First-principles data

MS0 gives As4Se5 (space group P2_1/m) an effective mass of electrons of 0.43 m₀.

BEEF-vdW predicts that Cs2CaH2F2 (space group I4/mmm) (at a pressure of 4 GPa) (remark: without LO-TO splitting) has a highest optical phonon frequency at Γ of 1045 cm^-1.

PET-OMat-S (machine-learned potential) gives Mg2LaYZn4In2 (space group C222) a transverse sound velocity vt of the polycrystalline aggregate of 2.072 km s⁻¹ and a Debye temperature from elastic wave velocities of 245.9 K.

AM05 gives NiAl4Si (space group P4/mmm) an average DOS within approximately ±0.2 eV of the Fermi level of 0.321 states/eV per atom.